Calculated properties

r²SCAN with spin–orbit coupling run on Ba2H2O (Ibam, no. 72) finished: valence spin splitting = 0.00 meV, valence spin splitting coefficient α = 0.00 eV Å, conduction spin splitting = 0.00 meV, conduction spin splitting coefficient α = 0.00 eV Å